DFT results

An N atom (bonded to 5 Cu of the surface) of adsorbed atomic N on bare Cu(100) (coverage 0.99 per nm²) was studied in PBEsol ΔSCF on r2SCAN+rVV10 geometries, where its core-level N 1s binding energy (from the Fermi level, calibrated to one measured line) equals 396.72 eV.
A surface N atom (bonded to H and Si, and to Si of the adsorbate; donating an H bond to N; level with the adsorbate-free surface's top heavy atom) beside the adsorbed product of the step N-SiH2Cl* + N2H4 → N-SiH2(NHNH2)* + HCl (earlier: SiH2Cl2 binds at N-H and loses Cl as HCl) on Si3N4(0001) (β phase, NH2: 6.0 nm⁻², NH: 6.0 nm⁻²) (areal coverage of 0.67 per square nanometer) was studied in r2SCAN ΔSCF on r2SCAN+rVV10 geometries (remark: its lab check passed, but had no case like this; the product may have lower forms), where its core-level N 1s binding energy (from the vacuum level of the adsorbate-free surface, calibrated to one measured line) equals 401.49 eV, its core-level N 1s binding-energy shift (relative to the substrate's own line) equals 1.07 eV, its initial-state part of the N 1s shift (relative to the substrate's own line) equals 0.59 eV and its final-state (screening) part of the N 1s shift (relative to the substrate's own line) equals 0.48 eV.
Within HSE06 ΔSCF on r2SCAN+rVV10 geometries, an N atom (in C6H16HfN2; bonded to 2 C and Hf; accepting an H bond from O) of the adsorbed product of the step O-H* + O-Hf(NEtMe)3* → (O)2Hf(NEtMe)2* + HNEtMe (earlier: Hf(NEtMe)4 binds at O-H and loses NEtMe as HNEtMe) on hydroxylated m-ZrO2(-111) at a bridging OH coverage of 4.5 nm⁻² (areal coverage of 0.75 per square nanometer) (remark: its lab check passed, but had no case like this; the product may have lower forms) is found to have a core-level N 1s binding energy (from the vacuum level of the adsorbate-free surface, calibrated to one measured line) of 402.24 eV.
An N atom (in C12H29N3Ta; bonded to 2 C and Ta, and to Ti of the surface) of the adsorbed product of the step Ta(NtBu)(NEt2)3 → Ta(NtBu)(NEt2)2* + NEt2* on clean TiN(100) slab (areal coverage of 0.86 per square nanometer) was studied in PBEsol ΔSCF on r2SCAN+rVV10 geometries (remark: its lab check passed, but had no case like this; the product may have lower forms; the hole is probably overscreened in this small cell), where its core-level N 1s binding energy (from the Fermi level, calibrated to one measured line) equals 399.26 eV and its core-level N 1s binding-energy shift (relative to the substrate's own line) equals 1.82 eV.
Within r2SCAN ΔSCF on r2SCAN+rVV10 geometries, an N atom (bonded to H and 2 C, and to Hf of the surface) of intact adsorbed HNEtMe on amorphous HfO2 with 6.7 OH per nm² (coverage 0.84 per nm²) (remark: its lab check passed, but had no case like this; one small patch, and a learned potential made the glass) is found to have a core-level N 1s binding energy (from the vacuum level of the adsorbate-free surface, calibrated to one measured line) of 404.50 eV.
Within RPBE ΔSCF on r2SCAN+rVV10 geometries, an N atom (in C12H31MoN4, which has no bond to the surface; bonded to 2 C and Mo) of reacted Mo(NtBu)2(NMe2)2 (turned into C12H31MoN4 (with H from the slab, with no bond to the surface)) on H_fcc/Ru(0001) at θ_H = 1 (areal coverage of 0.63 per square nanometer) (remark: its lab check passed, but had no case like this; other products may be lower; a charge-transfer final state, so the main line may lie higher) is found to have a core-level N 1s binding energy (from the Fermi level, calibrated to one measured line) of 398.80 eV.